Simulation summary

With HSE06 ΔSCF on r²SCAN+rVV10 geometries, we obtain for an O atom (in C4H12NO3Si; bonded to 2 O) of the adsorbed product of the step O-SiMe2(NMe2)* + O3 → O-SiMe(NMe2)(OOOMe)* (earlier: SiMe2(NMe2)2 binds at O-H and loses NMe2 as HNMe2) on α-cristobalite SiO2(101) slab with single (Q3) silanols at a coverage of 4.9 nm⁻² (adsorption density 0.61 nm⁻²) (remark: its lab check passed, but had no case like this; the product may have lower forms; less sure, as electrons probably drifted into a level that the hole pulls down) an O 1s BE (vs. E_vac of the adsorbate-free surface, one-point calibration to experiment) of 540.26 eV and an O 1s binding energy shift relative to the substrate peak of 2.31 eV. Calculations on a surface O atom (bonded to 2 Al, and to Al of the adsorbate; level with the adsorbate-free surface's top heavy atom; one of 3 alike) beside the adsorbed product of the step O-H* + (O)2AlEt* → (O)3Al* + C2H6 (earlier: AlEt3 monomer binds at O-H and loses Et as C2H6, then the grafted group loses Et as C2H6 to another O-H) on hydroxylated α-Al2O3(0001), with 15.3 bridging OH per nm² (coverage 0.73 per nm²) with HSE06 ΔSCF on r²SCAN+rVV10 geometries (remark: its lab check passed, but had no case like this; the product may have lower forms) yield an O 1s BE (vs. E_vac of the adsorbate-free surface, one-point calibration to experiment) of 533.92 eV and an O 1s binding energy shift relative to the substrate peak of -0.23 eV.